Computed values

Compound  Symmetry  System  Functional  Remark  Result
monoclinic ZrO2  P21/c  La on Zr's site next to Y on Zr's site, in its lowest form at each charge  r²SCAN  not checked against measurements  P_min (q = 0), lowest principal value of the elastic dipole tensor Pij (P > 0 for expansion) 17.2 eV; median of the three elastic dipole tensor eigenvalues for the defect with charge 0 (positive when the crystal tends to expand) 24.2 eV; elastic dipole tensor, max. principal value (q = 0, > 0 for expansion) 31.7 eV
4H-silicon carbide  -  S substituting for C paired with Ti substituting for Si (SC–TiSi), charge-state-specific ground-state geometry  DD-r²SCAN  not checked against measurements  lowest principal value of the elastic dipole tensor for q = +2, EF = E_VBM (positive = expansive) 1.9 eV; middle of the three eigenvalues of the elastic dipole P, charge state q = +2, Fermi level pinned at the VBM, P > 0 for expansion 28.5 eV; largest elastic dipole eigenvalue at charge +2, Fermi energy at the valence-band maximum (positive if the lattice expands) 28.5 eV
CuAu-type In0.5Ga0.5As  -  antisite In on the As sublattice (InAs), ordered alloy, lowest-energy configuration for each charge state  r²SCAN  the spin is unsure; not checked against measurements  lowest principal value of the elastic dipole tensor for q = +1, EF = E_VBM (positive = expansive) -1.6 eV; middle of the three eigenvalues of the elastic dipole P, charge state q = +1, Fermi level pinned at the VBM, P > 0 for expansion 5.7 eV; largest elastic dipole eigenvalue at charge +1, Fermi energy at the valence-band maximum (positive if the lattice expands) 13.9 eV
monoclinic hafnium oxide  No. 14  Sr substituting for Hf paired with H in an interstitial position (Sr_Hf–H_i), charge-state-specific ground-state geometry  HSE  not checked against measurements  lowest principal value of the elastic dipole tensor for q = -1, EF = E_VBM (positive = expansive) 12.1 eV; middle of the three eigenvalues of the elastic dipole P, charge state q = -1, Fermi level pinned at the VBM, P > 0 for expansion 18.7 eV; largest elastic dipole eigenvalue at charge -1, Fermi energy at the valence-band maximum (positive if the lattice expands) 26.4 eV
aluminum nitride  -  Ga substituting for Al paired with a N self-interstitial (Ga_Al–N_i), charge-state-specific ground-state geometry  DD-r²SCAN  not checked against measurements  lowest principal value of the elastic dipole tensor for q = +2, EF = E_VBM (positive = expansive) 10.4 eV; middle of the three eigenvalues of the elastic dipole P, charge state q = +2, Fermi level pinned at the VBM, P > 0 for expansion 11.5 eV; largest elastic dipole eigenvalue at charge +2, Fermi energy at the valence-band maximum (positive if the lattice expands) 33.5 eV
α-alumina  No. 167  Au in an interstitial position (Au_i), charge-state-specific ground-state geometry  HSE  not checked against measurements  lowest principal value of the elastic dipole tensor for q = +1, EF = E_VBM (positive = expansive) 29.4 eV; middle of the three eigenvalues of the elastic dipole P, charge state q = +1, Fermi level pinned at the VBM, P > 0 for expansion 33.5 eV; largest elastic dipole eigenvalue at charge +1, Fermi energy at the valence-band maximum (positive if the lattice expands) 51.8 eV
wurtzite GaN  P63mc  B on Ga's site next to interstitial Ga, in its lowest form at each charge  HSE  not checked against measurements  lowest principal value of the elastic dipole tensor for q = +1, EF = E_VBM (positive = expansive) 11.7 eV; middle of the three eigenvalues of the elastic dipole P, charge state q = +1, Fermi level pinned at the VBM, P > 0 for expansion 15.4 eV; largest elastic dipole eigenvalue at charge +1, Fermi energy at the valence-band maximum (positive if the lattice expands) 25.6 eV
gallium phosphide  -  Nb substituting for Ga (NbGa), charge-state-specific ground-state geometry  DD-r²SCAN  not checked against measurements  lowest principal value of the elastic dipole tensor for q = +1, EF = E_VBM (positive = expansive) 4.4 eV; middle of the three eigenvalues of the elastic dipole P, charge state q = +1, Fermi level pinned at the VBM, P > 0 for expansion 4.4 eV; largest elastic dipole eigenvalue at charge +1, Fermi energy at the valence-band maximum (positive if the lattice expands) 6.3 eV
β-Si3N4  P63/m  Al on Si's site next to C on N's site, in its lowest form at each charge  DD-r²SCAN  the supercell may bias an open shell's anisotropy; not checked against measurements  lowest principal value of the elastic dipole tensor for q = +1, EF = E_VBM (positive = expansive) -4.4 eV; middle of the three eigenvalues of the elastic dipole P, charge state q = +1, Fermi level pinned at the VBM, P > 0 for expansion 12.9 eV; largest elastic dipole eigenvalue at charge +1, Fermi energy at the valence-band maximum (positive if the lattice expands) 19.3 eV
sinoite (disilicon dinitride oxide)  -  B substituting for Si paired with antisite O on the N sublattice (BSi–ON), charge-state-specific ground-state geometry  r²SCAN  not checked against measurements  P_min (q = 0), lowest principal value of the elastic dipole tensor Pij (P > 0 for expansion) -13.5 eV; median of the three elastic dipole tensor eigenvalues for the defect with charge 0 (positive when the crystal tends to expand) -6.4 eV; elastic dipole tensor, max. principal value (q = 0, > 0 for expansion) 2.5 eV
cubic diamond (carbon)  -  substitutional Sb paired with a single vacancy (SbC–VC), most stable configuration on the diffusion path  r²SCAN  depends on the cell's size; this method missed its lab check  lowest principal value of the elastic dipole tensor for q = -1, EF = E_VBM (positive = expansive) -3.2 eV; middle of the three eigenvalues of the elastic dipole P, charge state q = -1, Fermi level pinned at the VBM, P > 0 for expansion 47.8 eV; largest elastic dipole eigenvalue at charge -1, Fermi energy at the valence-band maximum (positive if the lattice expands) 47.8 eV
tungsten  -  substitutional Mn paired with a single vacancy (MnW–VW), most stable configuration on the diffusion path  RPBE  the same calculation in PBEsol missed its lab check  lowest eigenvalue of the elastic dipole tensor (positive for lattice expansion) -15.1 eV; second-largest principal component of the elastic dipole tensor (positive if the defect expands the lattice) -15.1 eV; maximum eigenvalue of the elastic dipole tensor Pij (positive = expansive) -14.8 eV
gallium arsenide  -  Se substituting for As paired with H in an interstitial position (Se_As–H_i), charge-state-specific ground-state geometry  HSE  the pair may not be bound  lowest principal value of the elastic dipole tensor for q = +2, EF = E_VBM (positive = expansive) 6.6 eV; middle of the three eigenvalues of the elastic dipole P, charge state q = +2, Fermi level pinned at the VBM, P > 0 for expansion 7.2 eV; largest elastic dipole eigenvalue at charge +2, Fermi energy at the valence-band maximum (positive if the lattice expands) 10.9 eV
hafnon (hafnium silicate)  -  Y substituting for Hf paired with H in an interstitial position (Y_Hf–H_i), charge-state-specific ground-state geometry  DD-r²SCAN  not checked against measurements  P_min (q = 0), lowest principal value of the elastic dipole tensor Pij (P > 0 for expansion) 12.4 eV; median of the three elastic dipole tensor eigenvalues for the defect with charge 0 (positive when the crystal tends to expand) 15.0 eV; elastic dipole tensor, max. principal value (q = 0, > 0 for expansion) 17.3 eV
β-gallium oxide  -  Ca substituting for Ga paired with Cl substituting for O (CaGa–ClO), charge-state-specific ground-state geometry  DD-r²SCAN  the supercell may bias an open shell's anisotropy; not checked against measurements  lowest principal value of the elastic dipole tensor for q = +2, EF = E_VBM (positive = expansive) 20.5 eV; middle of the three eigenvalues of the elastic dipole P, charge state q = +2, Fermi level pinned at the VBM, P > 0 for expansion 25.5 eV; largest elastic dipole eigenvalue at charge +2, Fermi energy at the valence-band maximum (positive if the lattice expands) 27.5 eV
C-type scandium oxide  -  N substituting for O paired with the Sc vacancy (NO–VSc), charge-state-specific ground-state geometry  HSE  not checked against measurements  lowest principal value of the elastic dipole tensor for q = +2, EF = E_VBM (positive = expansive) 2.1 eV; middle of the three eigenvalues of the elastic dipole P, charge state q = +2, Fermi level pinned at the VBM, P > 0 for expansion 6.0 eV; largest elastic dipole eigenvalue at charge +2, Fermi energy at the valence-band maximum (positive if the lattice expands) 7.5 eV
bixbyite In2O3  Ia-3  Sc on In's site next to a vacancy of In, in the lowest form on its migration path  r²SCAN  a rival form or path lies close; not checked against measurements  lowest principal value of the elastic dipole tensor for q = -3, EF = E_VBM (positive = expansive) 3.1 eV; middle of the three eigenvalues of the elastic dipole P, charge state q = -3, Fermi level pinned at the VBM, P > 0 for expansion 4.6 eV; largest elastic dipole eigenvalue at charge -3, Fermi energy at the valence-band maximum (positive if the lattice expands) 10.3 eV
CaF2  Fm-3m  vacancy of F next to a vacancy of F, in its lowest form at each charge  DD-r²SCAN  the supercell may bias an open shell's anisotropy; not checked against measurements  lowest principal value of the elastic dipole tensor for q = +1, EF = E_VBM (positive = expansive) 1.0 eV; middle of the three eigenvalues of the elastic dipole P, charge state q = +1, Fermi level pinned at the VBM, P > 0 for expansion 1.0 eV; largest elastic dipole eigenvalue at charge +1, Fermi energy at the valence-band maximum (positive if the lattice expands) 1.6 eV
gallium antimonide  -  Cu substituting for Ga (CuGa), charge-state-specific ground-state geometry  HSE  not checked against measurements  lowest principal value of the elastic dipole tensor for q = -1, EF = E_VBM (positive = expansive) -7.1 eV; middle of the three eigenvalues of the elastic dipole P, charge state q = -1, Fermi level pinned at the VBM, P > 0 for expansion -0.5 eV; largest elastic dipole eigenvalue at charge -1, Fermi energy at the valence-band maximum (positive if the lattice expands) -0.5 eV
hexagonal lanthanum oxide  -  Ge substituting for La paired with Ge substituting for La (GeLa–GeLa), charge-state-specific ground-state geometry  r²SCAN  not checked against measurements  P_min (q = 0), lowest principal value of the elastic dipole tensor Pij (P > 0 for expansion) -17.1 eV; median of the three elastic dipole tensor eigenvalues for the defect with charge 0 (positive when the crystal tends to expand) -12.3 eV; elastic dipole tensor, max. principal value (q = 0, > 0 for expansion) 2.2 eV
ordered Hf0.5Zr0.5O2  No. 7  La substituting for Zr paired with Sc substituting for Hf (LaZr–ScHf), ordered alloy, lowest-energy configuration for each charge state  r²SCAN  the pair may not be bound; not checked against measurements  lowest principal value of the elastic dipole tensor for q = -2, EF = E_VBM (positive = expansive) 13.1 eV; middle of the three eigenvalues of the elastic dipole P, charge state q = -2, Fermi level pinned at the VBM, P > 0 for expansion 20.2 eV; largest elastic dipole eigenvalue at charge -2, Fermi energy at the valence-band maximum (positive if the lattice expands) 26.6 eV
magnesium oxide  -  Li substituting for Mg paired with Li substituting for Mg (LiMg–LiMg), charge-state-specific ground-state geometry  DD-r²SCAN  the pair may not be bound; not checked against measurements  lowest principal value of the elastic dipole tensor for q = -2, EF = E_VBM (positive = expansive) 2.3 eV; middle of the three eigenvalues of the elastic dipole P, charge state q = -2, Fermi level pinned at the VBM, P > 0 for expansion 2.7 eV; largest elastic dipole eigenvalue at charge -2, Fermi energy at the valence-band maximum (positive if the lattice expands) 2.7 eV
cadmium telluride  -  P substituting for Te paired with the Te vacancy (PTe–VTe), charge-state-specific ground-state geometry  HSE  not checked against measurements  lowest principal value of the elastic dipole tensor for q = +1, EF = E_VBM (positive = expansive) 2.2 eV; middle of the three eigenvalues of the elastic dipole P, charge state q = +1, Fermi level pinned at the VBM, P > 0 for expansion 2.2 eV; largest elastic dipole eigenvalue at charge +1, Fermi energy at the valence-band maximum (positive if the lattice expands) 3.0 eV
rutile SnO2  P42/mnm  interstitial Ru, in the lowest form on its migration path  HSE  a rival form or path lies close; the supercell may bias an open shell's anisotropy; not checked against measurements  lowest principal value of the elastic dipole tensor for q = +2, EF = E_VBM (positive = expansive) 7.3 eV; middle of the three eigenvalues of the elastic dipole P, charge state q = +2, Fermi level pinned at the VBM, P > 0 for expansion 7.4 eV; largest elastic dipole eigenvalue at charge +2, Fermi energy at the valence-band maximum (positive if the lattice expands) 22.0 eV